Simulation summary

non-crystalline InGaZnO₄, O atom (bonded to 1 In, 1 Ga and 1 Zn; to 1 In, 1 Ga and 2 Zn without the defect; 3.52 Å from the defect) at an O vacancy holding one H (charge -1; as H on metal; the missing O was bonded to 2 Ga and 1 Zn; nearest metals Ga at 1.6 Å, Zn at 1.6 Å, Ga at 1.9 Å, Zn at 3.6 Å and Ga at 3.8 Å) / LAK on r2SCAN geometries (remark: such values missed their lab check; a learned potential made the glass; metals trap two of the electrons, and in HSE06 such forms are almost never as stable as charge +1; includes a lasting rearrangement of the glass) / quadrupole coupling C_Q of ¹⁷O 3.61 MHz